Simulation summary

compound & symmetry & system & theory & result \\
\hline
MgCdHg2Se4 & I-42m & Cu atom occupying a Cd lattice site, on 1 of 4 sublattice sites & r2SCAN & cell parameter a 6.056 angstrom; c-axis lattice parameter 12.17 angstrom; average nearest-neighbor distance at the 4-coordinate dopant site 2.423 angstrom; relative change in mean atomic volume -2.127 % \\
Nb2PtGa3 & P63/mmc & - & r2SCAN & cell parameter a 5.172 angstrom; c-axis lattice parameter 8.027 angstrom; density ρ 10.54 g cm⁻³; mean NN distance 2.604 angstrom; minimum nearest-neighbour distance 2.483 angstrom \\
SnGeBi4Te8 & - & atomically thin sheet & r2SCAN & cell parameter a 4.389 angstrom; unit cell dimension b 7.614 angstrom; out-of-plane distance between the outermost atoms 11.15 angstrom \\
MoRu2Ni & P4/mmm & Zn atom occupying a Ni lattice site, on 1 of 8 sublattice sites & r2SCAN & cell parameter a 3.832 angstrom; c-axis lattice parameter 3.629 angstrom; average nearest-neighbor distance at the 12-coordinate dopant site 2.697 angstrom; relative change in mean atomic volume 0.736 % \\
TiPtSe2Te2 & Cm & - & r2SCAN+rVV10 & cell parameter a 13.85 angstrom; unit cell dimension b 3.747 angstrom; c-axis lattice parameter 6.312 angstrom; density ρ 7.432 g cm⁻³; mean NN distance 2.546 angstrom; mean Se–neighbor distance (3 nearest neighbors) 2.543 angstrom \\
Pt9CuSn2 & P4/mmm & Au atom occupying a Pt lattice site (site 4 of 4), on 1 of 18 sublattice sites & r2SCAN & cell parameter a 3.984 angstrom; c-axis lattice parameter 11.93 angstrom; average nearest-neighbor distance at the 12-coordinate dopant site 2.819 angstrom; relative change in mean atomic volume 0.660 % \\
Sr2Pd3GaGe4 & C222 & Ca substituting for Sr, 1 in 6 & PBEsol & cell parameter a 6.041 angstrom; unit cell dimension b 6.052 angstrom; c-axis lattice parameter 10.58 angstrom; average nearest-neighbor distance at the 16-coordinate dopant site 3.318 angstrom; relative change in mean atomic volume -0.761 % \\
stannite Cu2HgSnTe4 & - & Pd atom occupying a Hg lattice site, on 1 of 4 sublattice sites & r2SCAN & cell parameter a 6.210 angstrom; c-axis lattice parameter 12.33 angstrom; average nearest-neighbor distance at the 4-coordinate dopant site 2.636 angstrom; relative change in mean atomic volume -1.884 % \\
Ga4P3As & P2221 & Te atom occupying an As lattice site, on 1 of 4 sublattice sites & r2SCAN & cell parameter a 5.571 angstrom; unit cell dimension b 10.99 angstrom; c-axis lattice parameter 5.566 angstrom; average nearest-neighbor distance at the 4-coordinate dopant site 2.655 angstrom; relative change in mean atomic volume 2.179 % \\
Pt2Si (diplatinum silicide) & P31m & - & PBEsol & cell parameter a 6.486 angstrom; c-axis lattice parameter 3.550 angstrom \\
ilmenite-type CuVO3 & R-3 & Sb substituting for V, 1 in 8 & r2SCAN & cell parameter a 4.978 angstrom; c-axis lattice parameter 14.11 angstrom; average nearest-neighbor distance at the 3-coordinate dopant site 1.953 angstrom; relative change in mean atomic volume 2.379 % \\
VNbO4 & P-421m & - & r2SCAN & cell parameter a 4.680 angstrom; c-axis lattice parameter 6.035 angstrom; density ρ 5.223 g cm⁻³; mean NN distance 1.962 angstrom; minimum nearest-neighbour distance 1.938 angstrom \\
alpha-tungsten trioxide & P4/nmm & Ir atom occupying a W lattice site, on 1 of 8 sublattice sites & r2SCAN & cell parameter a 5.335 angstrom; c-axis lattice parameter 3.915 angstrom; average nearest-neighbor distance at the 6-coordinate dopant site 1.907 angstrom; relative change in mean atomic volume -0.615 % \\
W2Ru3Ir3 & Pm & Ag substituting for Ir (site 3 of 3), 1 in 12 & r2SCAN & cell parameter a 5.469 angstrom; unit cell dimension b 4.377 angstrom; c-axis lattice parameter 5.486 angstrom; average nearest-neighbor distance at the 12-coordinate dopant site 2.756 angstrom; relative change in mean atomic volume 0.474 % \\
LaTl2BiSe4 & P2/m & As substituting for Bi, 1 in 4 & PBEsol & cell parameter a 7.388 angstrom; unit cell dimension b 4.270 angstrom; c-axis lattice parameter 7.900 angstrom; average nearest-neighbor distance at the 6-coordinate dopant site 2.809 angstrom; relative change in mean atomic volume -1.075 % \\
Ta6Mo & I4/mmm & - & r2SCAN & cell parameter a 3.275 angstrom; c-axis lattice parameter 23.05 angstrom; density ρ 15.88 g cm⁻³; mean NN distance 2.824 angstrom; minimum nearest-neighbour distance 2.792 angstrom \\
Ca2ScO3 & - & thin film exposing the (001) face, roughly 10 Å in thickness, corresponding to a {110} face of the cubic parent & PBEsol & cell parameter a 3.249 angstrom; unit cell dimension b 4.633 angstrom; mean NN distance 2.224 angstrom; out-of-plane distance between the outermost atoms 8.553 angstrom \\
Ti2As & - & thin film exposing the (001) face, approximately 14 Å thick & PBEsol & cell parameter a 3.631 angstrom; mean NN distance 2.582 angstrom; out-of-plane distance between the outermost atoms 11.50 angstrom \\
MgTiF6 & R-3 & Ga substituting for Ti, 1 in 4 & r2SCAN & cell parameter a 5.259 angstrom; c-axis lattice parameter 13.36 angstrom; average nearest-neighbor distance at the 6-coordinate dopant site 1.880 angstrom \\
HfTaGe & I4/mmm & Zn atom occupying a Ge lattice site, on 1 of 10 sublattice sites & r2SCAN & cell parameter a 3.851 angstrom; c-axis lattice parameter 14.74 angstrom; average nearest-neighbor distance at the 9-coordinate dopant site 2.783 angstrom; relative change in mean atomic volume 0.033 % \\
La8P3NS3 & R-3m & Te atom occupying a S lattice site, on 1 of 6 sublattice sites & r2SCAN & cell parameter a 8.466 angstrom; c-axis lattice parameter 20.45 angstrom; average nearest-neighbor distance at the 6-coordinate dopant site 3.139 angstrom; relative change in mean atomic volume 2.406 % \\
In6AlP5Sb2 & P1 & As atom occupying a Sb lattice site (site 1 of 2), on 1 of 4 sublattice sites & r2SCAN & cell parameter a 4.234 angstrom; unit cell dimension b 7.320 angstrom; c-axis lattice parameter 12.71 angstrom; average nearest-neighbor distance at the 4-coordinate dopant site 2.638 angstrom; relative change in mean atomic volume -1.505 % \\
TiAl3-type Pd3In & I4/mmm & Be atom occupying a Pd lattice site (site 2 of 2), on 1 of 24 sublattice sites & r2SCAN & cell parameter a 4.093 angstrom; c-axis lattice parameter 7.577 angstrom; average nearest-neighbor distance at the 12-coordinate dopant site 2.758 angstrom; relative change in mean atomic volume -0.687 % \\
Tl2ZrCl4Br2 & C2/m & S substituting for Br, 1 in 8 & HSE06 & cell parameter a 13.48 angstrom; unit cell dimension b 7.202 angstrom; c-axis lattice parameter 7.741 angstrom; d_avg (doped site to nearest atom) 2.551 angstrom; relative change in mean atomic volume 0.386 % \\
V5Al3 & I4/mmm & - & r2SCAN & cell parameter a 3.677 angstrom; c-axis lattice parameter 16.46 angstrom; density ρ 5.010 g cm⁻³; mean NN distance 2.600 angstrom; minimum nearest-neighbour distance 2.600 angstrom \\
Ba2BiTaO6 & R-3 & Ni substituting for Bi, 1 in 4 & r2SCAN & cell parameter a 5.988 angstrom; c-axis lattice parameter 14.59 angstrom; average nearest-neighbor distance at the 6-coordinate dopant site 2.210 angstrom; relative change in mean atomic volume -4.301 % \\
WTiO4 & I-4m2 & - & r2SCAN & cell parameter a 3.902 angstrom; c-axis lattice parameter 8.617 angstrom \\
Sb4Te3 & R-3m & S atom occupying a Te lattice site (3-fold site), 3.7% S-doped & r2SCAN & cell parameter a 4.303 angstrom; c-axis lattice parameter 43.46 angstrom; average nearest-neighbor distance at the 3-coordinate dopant site 2.692 angstrom; relative change in mean atomic volume -0.441 % \\
MgZn2Te3 & Cc & Se atom occupying a Te lattice site (site 3 of 3), on 1 of 18 sublattice sites & r2SCAN & cell parameter a 7.601 angstrom; unit cell dimension b 13.19 angstrom; c-axis lattice parameter 7.576 angstrom; average nearest-neighbor distance at the 4-coordinate dopant site 2.535 angstrom; relative change in mean atomic volume -1.262 % \\
γ-MoC & P-6m2 & Hf substituting for Mo, 1 in 18 & r2SCAN & cell parameter a 2.926 angstrom; c-axis lattice parameter 2.825 angstrom; average nearest-neighbor distance at the 6-coordinate dopant site 2.274 angstrom; relative change in mean atomic volume 1.254 % \\
Sr2CuFeO3S & P4/nmm & Y atom occupying a Sr lattice site (9-fold site), 12.5% Y-doped & r2SCAN & cell parameter a 3.917 angstrom; c-axis lattice parameter 15.43 angstrom; relative change in mean atomic volume -0.310 % \\
Ti (titanium) & P6/mmm & W substitutional (11-fold site), on 1 of 48 sublattice sites & r2SCAN & cell parameter a 4.572 angstrom; c-axis lattice parameter 2.814 angstrom; average nearest-neighbor distance at the 11-coordinate dopant site 2.855 angstrom; relative change in mean atomic volume -0.194 % \\